Simulation summary

Nb2Hf4CN5 (space group P3m1) by SevenNet-l3i5 (machine-learned potential) -> E_f -1.44 eV/atom